| Crystal | Space group | Functional | Mass density [g/cc] | avg. NN distance r<sub>NN</sub> [angstrom] | Lattice constant a [angstrom] | Unit-cell edge length c [angstrom] | Average nearest-neighbor distance at the 6-coordinate Al site [angstrom] |
|---|---|---|---|---|---|---|---|
| LaYAl<sub>2</sub>O<sub>6</sub> | P4/mmm, tetragonal | r2SCAN | 6.028 | 2.010 | 3.733 | 7.466 | 1.867 |